First-principles data

Crystal; Symmetry; Case; Method; Result
Al1 In3 N6 Sc2; Pmm2; neutral vacancy on the Sc sublattice (site 2 of 2), 48-atom cell, from the pure elements; DFT-r2SCAN; defect formation enthalpy ΔH_f 9.6 eV
(100) V1 W8 surface; I4/mmm; 9.4 Å film; DFT-r2SCAN; workfunction 4.2 eV
(10-10) Cu1 In1 La1 surface; P-62m; 6.4 Å film; DFT-r2SCAN; surface energy 1.1 J m⁻²
Ag1 Au9 In2; P4/mmm; -; DFT-r2SCAN; density of states within about 0.4 eV of the Fermi energy 0.300 states/eV per atom